Simulation summary

| compound | space group | theory | result |
|---|---|---|---|
| LiVTe<sub>2</sub> | #12 | r2SCAN+rVV10 | atomic volume 23.0 A^3/atom |
| TiFe<sub>14</sub>Al | #65 | DFT-r2SCAN | largest atom-resolved magnetic moment 2.82 Bohr magnetons; magnetisation μ<sub>0M</sub> 2.05 T; absolute spin polarisation at the Fermi level 28 % |